First-principles data

1. NaFeAlH6 (P312), +1.5% biaxial strain in the (0001) plane: HSE06 (remark: doubtful) hole mass (harmonic mean over directions) 7.263 m_e
2. ordered Mg0.4Hg0.6Te (I-4m2), (001) plane strained biaxially by +1.6%: GGA-PBEsol (remark: doubtful: the gap is so narrow that the bands may be inverted) hole mass (harmonic mean over directions) 0.122 m_e
3. C6H2F4O2 (P21/c), at 2 GPa: rVV10 (remark: doubtful) hole mass (harmonic mean over directions) 6.365 m_e
4. BaZnGe2O6 (R-3): mBJ (remark: doubtful) hole mass (harmonic mean over directions) 2.872 m_e
5. Ba2SiS4 (Ama2): r²SCAN hole mass (harmonic mean over directions) 1.302 m_e
6. niobium(V) oxide (P-1): r2SCAN+rVV10 (remark: doubtful) hole mass (harmonic mean over directions) 1.051 m_e
7. β-magnesium molybdate, +1.5% [100] uniaxial strain: GGA-PBEsol (remark: doubtful) hole mass (harmonic mean over directions) 2.968 m_e
8. WTeO6 (Cmmm), (100) plane strained biaxially by +1.6%: GGA-PBEsol (remark: doubtful) hole mass (harmonic mean over directions) 1.696 m_e